{"formula": "rhombohedral Br3GeLi", "sg": "R3c, No. 161", "xc": "HSE06", "calculated band gap [eV]": 3.51}
{"formula": "BaSrMn3As4", "sg": "Amm2", "xc": "HSE06", "calculated band gap [eV]": 0.45}